Relaxed structures from a DFT study of Ti on Ge's site at the perfect screw dislocation in Ge (Fd-3m)

They can include metastable forms and reference structures, such as a clean host or a free molecule. Learned potentials proposed many of the starting structures, and made any amorphous part.

The defect in the dipole's cell (Ge575Ti, charge -1, net moment 0.9 μB), relaxed in r2SCAN:
576
Lattice="21.2816 -19.7002 2.0054 20.7081 19.7002 -2.014 0 0 16.0607" pbc="T T T"
Ge 30.167 10.248 -0.995
Ge 13.865 6.904 -0.656
Ge 13.87 9.363 -0.724
Ge 27.833 9.476 -0.746
Ge 16.187 10.207 -0.579
Ge 23.173 10.287 -0.552
Ge 16.184 12.668 -0.554
Ge 25.486 13.592 -0.599
Ge 18.552 6.137 -0.477
Ge 25.515 6.194 -0.528
Ge 20.866 6.983 -0.46
Ge 20.856 9.442 -0.512
Ge 23.166 12.749 -0.511
Ge 18.498 13.511 -0.476
Ge 25.529 3.737 -0.38
Ge 18.473 15.971 -0.354
Ge 23.224 2.889 -0.289
Ge 18.587 3.679 -0.325
Ge 20.78 16.822 -0.325
Ge 20.715 19.278 -0.083
Ge 27.85 -0.407 0.035
Ge 16.449 0.377 -0.023
Ge 40.807 0.403 -0.025
Ge 14.192 -0.48 0.063
Ge 5.84 0.474 0.079
Ge 35.962 3.6 0.115
Ge 25.746 -3.671 0.419
Ge 14.118 -2.943 0.379
Ge 30.067 0.508 0.363
Ge 5.714 2.922 0.358
Ti 31.91 4.38 0.494
Ge 28.061 -2.83 0.572
Ge 8.046 3.671 0.613
Ge 11.826 -6.297 0.746
Ge 11.838 -3.876 0.666
Ge 8.048 6.151 0.724
Ge 30.458 -6.965 0.87
Ge 31.298 7.014 0.934
Ge 10.359 9.423 1.006
Ge 31.356 9.469 0.975
Ge 9.473 -6.989 1.091
Ge 10.363 6.955 1.084
Ge 32.771 -6.155 1.221
Ge 12.695 10.2 1.234
Ge 32.757 -3.67 1.315
Ge 28.943 6.273 1.292
Ge 26.672 10.293 1.309
Ge 7.067 -2.774 1.437
Ge 12.756 2.794 1.404
Ge 28.864 3.838 1.428
Ge 15.051 6.105 1.403
Ge 17.363 9.401 1.444
Ge 24.346 9.472 1.441
Ge 26.672 12.76 1.357
Ge 14.998 13.52 1.419
Ge 35.066 -2.855 1.53
Ge 17.371 6.941 1.503
Ge 24.349 7.013 1.487
Ge 19.679 10.245 1.493
Ge 19.668 12.704 1.524
Ge 21.982 13.547 1.519
Ge 4.753 -3.64 1.562
Ge 15.072 3.642 1.564
Ge 22.036 6.166 1.559
Ge 10.761 -0.569 1.675
Ge 19.759 2.854 1.719
Ge 26.611 2.909 1.67
Ge 22.064 3.706 1.706
Ge 21.952 16.005 1.651
Ge 34.922 -0.369 1.762
Ge 26.623 0.442 1.947
Ge 37.272 0.387 1.918
Ge 17.54 -0.456 2.046
Ge 24.366 -0.406 2.018
Ge 2.29 0.438 1.971
Ge 12.976 0.368 1.978
Ge 19.841 0.4 1.997
Ge 6.978 -0.339 2.108
Ge 20.045 -16.842 2.245
Ge 37.106 2.836 2.182
Ge 22.349 -15.987 2.279
Ge 22.232 -3.704 2.31
Ge 17.595 -2.915 2.281
Ge 22.323 -13.529 2.416
Ge 17.655 -12.774 2.449
Ge 19.954 -7.006 2.436
Ge 15.288 -3.761 2.388
Ge 24.535 -2.852 2.358
Ge 4.545 3.74 2.373
Ge 15.341 -13.641 2.506
Ge 24.637 -12.686 2.5
Ge 17.649 -10.312 2.514
Ge 24.634 -10.226 2.537
Ge 19.965 -9.466 2.473
Ge 15.302 -6.218 2.524
Ge 22.267 -6.161 2.45
Ge 26.954 -6.923 2.622
Ge 10.628 -2.895 2.613
Ge 12.999 -9.503 2.729
Ge 26.95 -9.381 2.681
Ge 12.986 -7.05 2.74
Ge 29.304 -3.652 2.705
Ge 9.206 3.01 2.744
Ge 29.291 -6.124 2.818
Ge 32.462 3.621 2.822
Ge 32.484 6.132 2.903
Ge 9.107 0.6 3.039
Ge 30.075 0.617 2.994
Ge 30.164 10.272 3.053
Ge 33.975 -7.043 3.225
Ge 8.297 -6.13 3.169
Ge 11.55 6.113 3.162
Ge 8.318 -3.655 3.285
Ge 11.554 3.644 3.315
Ge 13.864 9.401 3.295
Ge 27.83 9.491 3.306
Ge 31.613 -2.883 3.36
Ge 30.116 3.033 3.36
Ge 13.873 6.934 3.365
Ge 27.806 7.035 3.356
Ge 16.186 10.228 3.424
Ge 16.173 12.692 3.439
Ge 25.483 13.578 3.405
Ge 36.254 -3.706 3.537
Ge 18.546 6.127 3.536
Ge 25.494 6.202 3.506
Ge 20.853 9.435 3.5
Ge 23.17 10.278 3.463
Ge 23.164 12.738 3.5
Ge 18.492 13.524 3.532
Ge 3.548 -2.839 3.627
Ge 16.266 2.817 3.633
Ge 20.86 6.975 3.554
Ge 38.574 -2.895 3.663
Ge 18.578 3.667 3.689
Ge 25.491 3.746 3.67
Ge 18.465 15.985 3.652
Ge 20.774 16.83 3.686
Ge 23.203 2.887 3.754
Ge 38.514 -0.435 3.879
Ge 27.952 -0.345 3.902
Ge 20.694 19.285 3.948
Ge 3.385 -0.394 3.966
Ge 20.997 -0.428 4.038
Ge 16.309 0.369 4
Ge 23.278 0.431 4.016
Ge 33.943 0.396 3.974
Ge 40.822 0.407 3.95
Ge 13.992 -0.496 4.112
Ge 5.642 0.459 4.057
Ge 18.764 -16.029 4.235
Ge 23.524 -16.809 4.254
Ge 18.759 -3.739 4.306
Ge 21.064 -2.884 4.286
Ge 31.742 -0.562 4.323
Ge 18.824 -13.573 4.433
Ge 21.144 -12.728 4.432
Ge 18.785 -6.198 4.438
Ge 25.739 -3.645 4.431
Ge 14.117 -2.943 4.395
Ge 5.719 2.922 4.37
Ge 36.041 3.646 4.353
Ge 25.809 -13.503 4.509
Ge 21.137 -10.266 4.482
Ge 16.475 -9.504 4.541
Ge 23.456 -9.422 4.529
Ge 16.471 -7.042 4.517
Ge 23.45 -6.96 4.483
Ge 14.135 -12.821 4.581
Ge 25.769 -6.112 4.583
Ge 11.784 -3.689 4.644
Ge 28.053 -2.78 4.558
Ge 28.13 -12.686 4.686
Ge 14.16 -10.359 4.684
Ge 28.13 -10.229 4.703
Ge 33.737 2.797 4.667
Ge 7.994 3.859 4.665
Ge 11.781 -6.169 4.751
Ge 8.005 6.279 4.753
Ge 30.465 -6.985 4.892
Ge 30.458 -9.445 4.963
Ge 31.31 6.981 4.961
Ge 10.365 9.428 5.022
Ge 31.347 9.438 5
Ge 9.464 -6.962 5.12
Ge 10.359 6.968 5.092
Ge 32.819 -6.291 5.223
Ge 32.827 -3.869 5.3
Ge 29.003 6.16 5.309
Ge 12.693 10.211 5.279
Ge 26.651 10.323 5.333
Ge 7.077 -2.818 5.419
Ge 15.052 6.091 5.415
Ge 17.362 9.404 5.449
Ge 26.654 12.777 5.382
Ge 12.77 2.755 5.45
Ge 28.979 3.686 5.465
Ge 17.37 6.94 5.515
Ge 24.334 7.017 5.517
Ge 24.337 9.476 5.463
Ge 19.681 10.245 5.504
Ge 19.672 12.707 5.53
Ge 15.016 13.483 5.452
Ge 21.989 13.553 5.529
Ge 4.758 -3.661 5.563
Ge 35.106 -2.928 5.575
Ge 15.083 3.623 5.585
Ge 22.024 6.171 5.581
Ge 9.078 0.552 5.681
Ge 19.745 2.856 5.741
Ge 26.668 2.917 5.677
Ge 22.045 3.713 5.736
Ge 21.961 16.013 5.657
Ge 35.181 -0.463 5.88
Ge 26.818 0.468 5.93
Ge 17.534 -0.46 6.013
Ge 6.862 -0.388 5.972
Ge 24.503 -0.395 6.029
Ge 2.289 0.436 6.03
Ge 19.816 0.4 5.989
Ge 37.443 0.377 5.963
Ge 12.864 0.326 6.144
Ge 19.989 -16.839 6.208
Ge 22.315 -15.997 6.261
Ge 22.242 -3.694 6.329
Ge 17.585 -2.916 6.288
Ge 37.267 2.821 6.287
Ge 22.323 -13.538 6.425
Ge 15.283 -3.768 6.407
Ge 24.553 -2.842 6.384
Ge 4.536 3.739 6.368
Ge 17.644 -12.762 6.467
Ge 24.64 -12.694 6.512
Ge 17.648 -10.303 6.534
Ge 19.965 -9.459 6.491
Ge 19.957 -7 6.455
Ge 15.3 -6.225 6.531
Ge 22.273 -6.153 6.467
Ge 15.319 -13.597 6.562
Ge 24.631 -10.236 6.55
Ge 26.95 -6.952 6.628
Ge 9.207 2.879 6.609
Ge 12.977 -9.506 6.715
Ge 26.957 -9.418 6.687
Ge 12.979 -7.044 6.705
Ge 29.272 -3.662 6.686
Ge 29.274 -6.132 6.824
Ge 10.629 -3.021 6.776
Ge 32.502 3.638 6.817
Ge 32.523 6.111 6.869
Ge 31.727 -0.609 6.963
Ge 10.73 -0.611 7.061
Ge 30.168 10.257 7.068
Ge 8.276 -6.126 7.201
Ge 31.624 -3.023 7.231
Ge 11.53 6.105 7.169
Ge 33.976 -7.032 7.293
Ge 8.278 -3.656 7.336
Ge 11.513 3.633 7.297
Ge 27.824 7.039 7.316
Ge 13.872 9.361 7.305
Ge 27.832 9.488 7.293
Ge 13.866 6.903 7.374
Ge 16.19 10.2 7.442
Ge 25.484 13.594 7.436
Ge 30.187 2.887 7.459
Ge 25.514 6.196 7.512
Ge 20.854 9.446 7.52
Ge 23.171 10.291 7.484
Ge 16.192 12.657 7.461
Ge 23.163 12.752 7.521
Ge 18.503 13.506 7.549
Ge 36.286 -3.762 7.569
Ge 3.568 -2.841 7.631
Ge 18.551 6.141 7.556
Ge 20.865 6.986 7.579
Ge 38.59 -2.912 7.693
Ge 16.282 2.826 7.663
Ge 18.584 3.682 7.715
Ge 25.529 3.74 7.684
Ge 18.484 15.963 7.67
Ge 20.789 16.82 7.7
Ge 23.225 2.891 7.761
Ge 33.868 0.331 7.857
Ge 20.732 19.275 7.941
Ge 38.547 -0.46 7.954
Ge 3.525 -0.391 7.984
Ge 20.979 -0.424 8.028
Ge 16.448 0.378 8.01
Ge 23.28 0.433 7.984
Ge 40.827 0.402 7.996
Ge 14.192 -0.481 8.095
Ge 27.851 -0.39 8.053
Ge 5.842 0.473 8.103
Ge 23.507 -16.805 8.252
Ge 18.866 -16.024 8.282
Ge 18.755 -3.729 8.318
Ge 21.061 -2.878 8.298
Ge 30.067 0.551 8.348
Ge 18.834 -13.568 8.444
Ge 21.15 -12.723 8.44
Ge 25.75 -3.664 8.447
Ge 14.118 -2.943 8.411
Ge 5.715 2.922 8.374
Ge 36.082 3.617 8.377
Ge 25.813 -13.503 8.529
Ge 21.143 -10.265 8.495
Ge 23.46 -9.422 8.542
Ge 16.466 -7.036 8.535
Ge 23.451 -6.963 8.498
Ge 18.78 -6.189 8.452
Ge 14.146 -12.78 8.629
Ge 16.473 -9.495 8.561
Ge 25.771 -6.126 8.594
Ge 28.068 -2.818 8.598
Ge 8.046 3.669 8.635
Ge 14.146 -10.312 8.701
Ge 28.127 -10.213 8.748
Ge 11.839 -3.878 8.697
Ge 33.774 2.745 8.653
Ge 28.125 -12.666 8.751
Ge 11.826 -6.299 8.778
Ge 8.048 6.148 8.751
Ge 30.462 -6.973 8.9
Ge 30.463 -9.439 8.979
Ge 31.362 6.949 8.962
Ge 10.359 9.416 9.036
Ge 31.368 9.417 9.012
Ge 9.471 -6.984 9.132
Ge 10.362 6.951 9.113
Ge 32.778 -6.174 9.253
Ge 29.004 6.277 9.301
Ge 12.695 10.189 9.266
Ge 32.784 -3.697 9.354
Ge 12.753 2.793 9.435
Ge 29.021 3.861 9.433
Ge 15.049 6.105 9.434
Ge 26.675 10.293 9.35
Ge 26.672 12.761 9.393
Ge 7.064 -2.775 9.47
Ge 17.367 6.945 9.535
Ge 24.36 7.014 9.529
Ge 17.36 9.404 9.476
Ge 24.348 9.474 9.477
Ge 19.676 10.246 9.525
Ge 15.02 13.459 9.456
Ge 4.748 -3.638 9.594
Ge 35.124 -2.961 9.585
Ge 15.068 3.643 9.597
Ge 22.043 6.169 9.596
Ge 19.667 12.704 9.557
Ge 21.98 13.549 9.552
Ge 10.758 -0.569 9.704
Ge 26.732 2.919 9.682
Ge 21.949 16.006 9.685
Ge 19.765 2.858 9.759
Ge 22.073 3.709 9.753
Ge 35.027 -0.52 9.852
Ge 24.381 -0.398 10.049
Ge 2.304 0.437 9.995
Ge 12.974 0.368 10.009
Ge 19.844 0.403 10.031
Ge 37.339 0.361 9.965
Ge 26.642 0.454 9.977
Ge 17.543 -0.454 10.078
Ge 6.974 -0.339 10.139
Ge 20.07 -16.842 10.241
Ge 22.367 -15.984 10.284
Ge 22.237 -3.7 10.339
Ge 17.596 -2.912 10.312
Ge 37.343 2.816 10.277
Ge 22.328 -13.526 10.437
Ge 15.289 -3.76 10.419
Ge 24.543 -2.846 10.387
Ge 4.557 3.741 10.391
Ge 17.662 -12.769 10.484
Ge 24.64 -12.684 10.524
Ge 17.651 -10.308 10.548
Ge 19.968 -9.463 10.503
Ge 19.956 -7.003 10.466
Ge 22.27 -6.157 10.48
Ge 15.343 -13.615 10.575
Ge 24.637 -10.224 10.565
Ge 26.958 -6.921 10.65
Ge 15.303 -6.216 10.554
Ge 10.625 -2.895 10.642
Ge 26.953 -9.38 10.709
Ge 29.317 -3.651 10.727
Ge 12.989 -9.5 10.765
Ge 12.989 -7.049 10.772
Ge 29.296 -6.124 10.844
Ge 9.199 3.01 10.773
Ge 32.625 3.605 10.904
Ge 32.577 6.083 10.886
Ge 30.105 0.596 10.983
Ge 9.103 0.6 11.07
Ge 30.184 10.25 11.077
Ge 8.298 -6.13 11.208
Ge 11.547 6.111 11.193
Ge 33.98 -7.058 11.26
Ge 8.315 -3.654 11.32
Ge 11.548 3.641 11.345
Ge 13.862 9.397 11.33
Ge 27.85 9.475 11.336
Ge 31.632 -2.889 11.378
Ge 30.247 2.994 11.356
Ge 13.869 6.931 11.398
Ge 27.864 7.014 11.377
Ge 25.481 13.58 11.438
Ge 25.537 6.198 11.533
Ge 20.851 9.437 11.532
Ge 16.187 10.215 11.468
Ge 23.168 10.28 11.495
Ge 16.178 12.674 11.493
Ge 23.162 12.74 11.533
Ge 36.301 -3.794 11.579
Ge 18.544 6.131 11.568
Ge 20.859 6.978 11.585
Ge 18.494 13.515 11.572
Ge 38.599 -2.923 11.698
Ge 3.545 -2.837 11.661
Ge 16.263 2.818 11.663
Ge 18.573 3.67 11.72
Ge 25.574 3.741 11.687
Ge 18.469 15.973 11.699
Ge 20.775 16.826 11.727
Ge 23.259 2.893 11.781
Ge 38.563 -0.467 11.922
Ge 27.979 -0.346 11.923
Ge 3.382 -0.391 12.001
Ge 34.039 0.334 11.967
Ge 16.308 0.37 12.03
Ge 23.296 0.438 12.047
Ge 40.859 0.395 11.983
Ge 20.698 19.28 11.996
Ge 13.99 -0.496 12.142
Ge 21.01 -0.42 12.068
Ge 5.64 0.461 12.09
Ge 23.543 -16.809 12.266
Ge 18.924 -16.026 12.282
Ge 18.767 -3.731 12.336
Ge 21.073 -2.876 12.316
Ge 31.793 -0.56 12.298
Ge 36.214 3.627 12.335
Ge 14.116 -2.942 12.424
Ge 5.712 2.924 12.403
Ge 18.856 -13.569 12.46
Ge 25.811 -13.503 12.536
Ge 21.165 -12.718 12.459
Ge 21.149 -10.258 12.511
Ge 16.48 -7.031 12.547
Ge 23.456 -6.954 12.512
Ge 18.793 -6.189 12.468
Ge 25.747 -3.641 12.457
Ge 14.184 -12.791 12.641
Ge 16.488 -9.49 12.574
Ge 23.466 -9.416 12.558
Ge 25.775 -6.108 12.611
Ge 28.064 -2.781 12.58
Ge 28.131 -12.687 12.714
Ge 14.175 -10.335 12.715
Ge 28.129 -10.23 12.732
Ge 11.781 -3.687 12.672
Ge 33.992 2.705 12.735
Ge 7.989 3.859 12.697
Ge 11.781 -6.165 12.777
Ge 8.001 6.279 12.784
Ge 30.462 -6.989 12.92
Ge 30.457 -9.448 12.992
Ge 31.393 6.925 12.967
Ge 31.378 9.403 13.021
Ge 10.356 6.968 13.124
Ge 10.361 9.428 13.054
Ge 9.471 -6.977 13.152
Ge 32.815 -6.299 13.252
Ge 32.825 -3.881 13.328
Ge 29.069 6.14 13.341
Ge 12.69 10.212 13.313
Ge 15.049 6.089 13.447
Ge 26.657 10.314 13.354
Ge 26.657 12.77 13.408
Ge 7.074 -2.815 13.452
Ge 12.765 2.754 13.481
Ge 29.114 3.665 13.504
Ge 17.367 6.938 13.55
Ge 24.347 7.012 13.533
Ge 17.361 9.4 13.491
Ge 24.342 9.472 13.488
Ge 19.68 10.244 13.538
Ge 15.01 13.483 13.501
Ge 4.756 -3.659 13.596
Ge 35.132 -3.013 13.584
Ge 15.078 3.621 13.615
Ge 22.033 6.171 13.603
Ge 19.671 12.704 13.569
Ge 21.988 13.552 13.563
Ge 9.075 0.553 13.714
Ge 26.759 2.917 13.707
Ge 22.059 3.713 13.747
Ge 21.96 16.012 13.696
Ge 19.754 2.857 13.76
Ge 35.229 -0.585 13.857
Ge 17.537 -0.457 14.041
Ge 6.859 -0.385 14.006
Ge 19.82 0.402 14.015
Ge 37.457 0.362 13.971
Ge 26.852 0.466 13.962
Ge 24.525 -0.388 14.058
Ge 2.29 0.435 14.071
Ge 12.861 0.325 14.174
Ge 20.097 -16.849 14.252
Ge 22.387 -15.995 14.297
Ge 17.589 -2.912 14.317
Ge 37.396 2.822 14.28
Ge 15.285 -3.763 14.436
Ge 22.252 -3.687 14.357
Ge 24.564 -2.837 14.412
Ge 4.541 3.74 14.415
Ge 22.337 -13.536 14.455
Ge 17.689 -12.752 14.497
Ge 24.648 -12.69 14.542
Ge 19.98 -9.45 14.521
Ge 19.966 -6.991 14.485
Ge 22.281 -6.147 14.497
Ge 15.387 -13.61 14.582
Ge 17.667 -10.293 14.563
Ge 24.636 -10.233 14.581
Ge 15.305 -6.219 14.559
Ge 9.202 2.88 14.643
Ge 12.986 -9.485 14.737
Ge 26.959 -9.417 14.718
Ge 12.98 -7.029 14.731
Ge 26.949 -6.952 14.659
Ge 29.265 -3.663 14.712
Ge 10.628 -3.021 14.806
Ge 32.656 6.046 14.847
Ge 29.271 -6.132 14.853
Ge 31.718 -0.6 14.936
Ge 10.729 -0.612 15.093
Ge 8.278 -6.129 15.224
Ge 31.609 -3.009 15.245
Ge 11.528 6.106 15.201
Ge 33.969 -7.03 15.328
Ge 33.661 2.839 15.337
Ge 11.511 3.634 15.328
Ge 27.83 7.025 15.327
Ge 8.279 -3.658 15.364
Ge 36.272 -3.76 15.623
Ge 30.162 2.844 15.612
Ge 38.578 -2.912 15.73
Ge 3.567 -2.84 15.666
Ge 33.877 0.369 15.671
Ge 16.283 2.825 15.688
Ge 38.523 -0.457 15.986
Ge 3.523 -0.391 16.024
Ge 23.283 0.432 16.007
Ge 20.982 -0.423 16.054
Ge 23.517 -16.807 16.31
Ge 18.958 -16.024 16.296
Ge 18.76 -3.723 16.347
Ge 21.065 -2.876 16.326
Ge 18.858 -13.57 16.477
Ge 21.164 -12.72 16.473
Ge 21.149 -10.263 16.526
Ge 23.45 -6.964 16.529
Ge 18.789 -6.181 16.482
Ge 25.812 -13.502 16.565
Ge 14.212 -12.723 16.626
Ge 16.496 -9.474 16.587
Ge 23.463 -9.421 16.573
Ge 16.476 -7.021 16.563
Ge 25.769 -6.13 16.625
Ge 14.17 -10.271 16.713
Ge 28.124 -12.664 16.784
Ge 28.126 -10.21 16.78
Ge 30.462 -9.433 17.01
